Task: estimate the RPBE result for diffusion of the pair of substitutional Zn and a vacancy on Si sites along the (011) twin boundary in C54 TiSi2 (with a the shortest axis and c the longest) (remark: not checked against measurements).
Answer: segregation energy from the same defect in bulk TiSi2 (negative if bound) -0.47 eV